{"formula": "Mo (molybdenum)", "sg": "No. 229", "case": "Cl_Mo–S_Mo defect pair, 108-site supercell, 2.84 Å apart on lattice sites 2.73 Å apart, no shared host neighbours", "xc": "r2SCAN", "d_min(S-Mo) [Å]": 2.37, "distance of the sulfur atom from its nominal lattice position [Å]": 0.47}